Calculated properties

Tl2RuO4 [Pnma] / DFT-r2SCAN / energy of formation -0.9 eV/atom
TlSmW2O8 [C2/c] / r2SCAN+rVV10 / energy of formation -2.6 eV/atom